{"formula": "CoSn", "sg": "#11", "xc": "r2SCAN meta-GGA", "average of the 8 shortest interatomic distances from the Co site [angstrom]": 2.605}